Computed values

We ran PBEsol on a slab model of the (10-10) surface of Y3PdAl3Si2 (film thickness ~12 Å, plane indexed on the ordered lattice, Lu replacing the outermost Y atoms) and found that its density of states within about 0.2 eV of the Fermi energy is 0.320 states/eV per atom.

We ran PBEsol on the (10-10) surface of Pt2PdSn6 (P-3m1) (3.9 Å film) and found that its E_vac − E_F is 4.6 eV.

We ran PBEsol on Cr on the Nb site in Nb2Cu3Si (#194) (1 out of 12) and found that its energy of substitution is 0.9 eV.

When RhPd3 (#139) is calculated with HSE06 (remark: doubtful: it includes the strain energy of another functional's geometry), the formation energy is 0.0 eV atom⁻¹.

When F on the S site in K2MoO3S (#2) (1 out of 4) is calculated with AM05, the total magnetization of the cell is 1 μ_B and the maximum local spin moment is 0.681 μ_B.

We ran HSE06 on P on the Sb site in Na2AuSb (#63) (1 out of 8) (remark: doubtful: it includes the strain energy of another functional's geometry) and found that its energy of substitution is 0.2 eV.

We ran HSE12s on the (001) surface of NbRh8 (I4/mmm) (7.6 Å film) and found that its E_vac − E_F is 4.9 eV.

When a neutral Mg monovacancy in MgCdZn2O4 (#121) (32-atom supercell) is calculated with BEEF-vdW, the total magnetization of the cell is 2 μ_B and the maximum local spin moment is 0.339 μ_B.